Calculated properties

We ran HSE on IrSb3Se3S5 (space group Cm) and found that its theoretical band gap is 0.0 eV.